monoclinic Gd2Ge2O7 (space group #12) | DFT-PBEsol | ΔH_f: -2.61 eV/atom
rhombohedral Zr3TiTe8 (space group #166) | SCAN+rVV10 | electronic density of states near the Fermi level (within about 0.4 eV): 0.302 states/eV per atom